First-principles data

Compound  Case  Theory  Remark  Result
Si(100)-2×1 saturated with one OH and one H per dimer (OH groups aligned on one side of the row)  band of the symmetric Hf-O stretch of O bonded to Hf and Si (mixed with the Si-O stretch of O bonded to Hf and Si; one mode per cell) at the reacting site after the step O-H* + O-HfCl3* → (O)2HfCl2* + HCl (earlier: HfCl4 binds at O-H and loses Cl as HCl), 1.2 nm² supercell  DFT (PBEsol)  the product may have lower forms  avg. bond length (stretching bonds) 1.921 angstrom
hydroxylated (101) face of α-cristobalite SiO2 with 4.9 OH nm⁻² present as single silanols  band of the O-C stretch of CH3 bonded to O (one mode per cell) at the reacting site after the step O-H* + SiMe3(OMe) → O-SiMe2(OMe)* + CH4, 1.6 nm² supercell  rev-vdW-DF2  the product may have lower forms  avg. bond length (stretching bonds) 1.443 angstrom
amorphous InGaZnO4 with a surface OH density of 6.9 nm⁻²  band of the symmetric C-H stretch of CH3 bonded to Sn (2 modes per cell) at the reacting site after the step O-SnMe3* + H2O → O-SnMe2(OH)* + CH4 (earlier: SnMe4 binds at O-H and loses Me as CH4), 1.2 nm² supercell  rev-vdW-DF2  one small patch, and a learned potential made the glass; the product may have lower forms  avg. bond length (stretching bonds) 1.099 angstrom
Ru(0001), with a quarter layer of O in hcp hollows (2×2)  band of the antisymmetric Ti-N stretch of N bonded to two C and Ti (mixed with the rock of CH3 bonded to N; one mode per cell) at the reacting site after the step Ti(NMe2)4 → Ti(NMe2)3* + NMe2*, 1.0 nm² cell  r²SCAN+rVV10  the product may have lower forms  avg. bond length (stretching bonds) 1.932 angstrom; k∥ (Cartesian, interatomic, along the bond) 13.2 eV/Å²; weight of the assigned motion in the band 49 %